- P6_3/mmc Cr2AlC (0001)/F-43m AlSb (111)B interface, coincidence cell 2: r2SCAN+rVV10 shortest distance across 2.49 Å, interface dipole -0.488 eV
- Pnma Co2Si (001)/F-43m ZnTe (110) interface: r2SCAN+rVV10 shortest distance across 2.41 Å, interface dipole 0.390 eV
- I4/mcm Mo5Ge3 (101)/R-3c InF3 (01-12) interface: r2SCAN+rVV10 shortest distance across 2.06 Å, interface dipole -1.66 eV
- P6_3/mmc Nb2AlC (0001)/Fm-3m MgO (100) interface: r2SCAN+rVV10 shortest distance across 2.56 Å, interface dipole 2.67 eV
- Fm-3m Al (110)/P4_2/mnm ZnF2 (100) interface, coincidence cell 3: r2SCAN+rVV10 shortest distance across 1.73 Å, interface dipole -0.897 eV
- P4_2/mnm TaO2 (110)/P6_3mc AlN (11-20) interface: r2SCAN+rVV10 shortest distance across 1.81 Å, interface dipole 0.615 eV
- Pm-3m ScPt (110)/P4_2/mnm TiO2 (110) interface: r2SCAN+rVV10 shortest distance across 2.12 Å, interface dipole -1.38 eV
- I4/mmm ZrH2 (101)/Fm-3m MgO (100) interface: r2SCAN+rVV10 shortest distance across 2.04 Å, interface dipole 1.66 eV
- Im-3m Fe (110)/R-3m CdCl2 (0001) interface, coincidence cell 2: r2SCAN+rVV10 shortest distance across 2.41 Å, interface dipole 0.528 eV
- Fm-3m NaBr (100)/P-43m Cu3NbSe4 (100) interface: r2SCAN+rVV10 shortest distance across 2.56 Å
- P6/mmm LaCu2 (0001)/P6_3mc AlN (11-20) interface, coincidence cell 2: r2SCAN+rVV10 shortest distance across 2.40 Å, interface dipole -1.12 eV
- P-43m Cu3TaS4 (100)/P-43m Cu3NbS4 (100) interface: r2SCAN+rVV10 shortest distance across 2.34 Å
- Im-3m Fe (100)/Fm-3m MgO (100) interface: r2SCAN+rVV10 shortest distance across 2.10 Å, interface dipole 1.88 eV
- Fm-3m NbN (100)/P6_3mc AlN (10-10) interface: r2SCAN+rVV10 shortest distance across 2.23 Å, interface dipole -0.579 eV
- P-3m1 TiTe2 (0001)/Fm-3m BaS (100) interface: r2SCAN+rVV10 shortest distance across 3.72 Å, interface dipole 0.773 eV
- P2_13 PtAl (100)/P2_1/c ZrO2 (11-1) interface: r2SCAN+rVV10 shortest distance across 1.81 Å, interface dipole 0.362 eV